Computed values

formula	case	method	remark	harm. freq. [cm-1]	harmonic band position after H → D exchange [cm-1]
α-cristobalite SiO2(101) with 4.9 single silanols per nm²	band of the bend of OH bonded to Hf and Si (one mode per cell) at the reacting site before the step O-HfCl3* + H2Se → O-HfCl2(SeH)* + HCl (earlier: HfCl4 binds at O-H and loses Cl as HCl), 1.6 nm² cell	r2SCAN+rVV10	such values missed their lab check in r2SCAN+rVV10	1131	869